Compound; Space group; Functional; Mean atomic volume [Å³ per atom]
tetragonal Ba3RhSbO7; I4mm; MACE-MPA-0 (machine-learned potential); 15.8